First-principles data

## S replacing Co at the Σ = 3 (112)[1-10] symmetrical tilt grain boundary in C1 (fluorite) CoSi2, 0.96 solute atoms/nm²
RPBE results
remark: not checked against measurements
segregation energy from the same sort of site in bulk CoSi2 (negative if bound) at the most stable site: -0.41 eV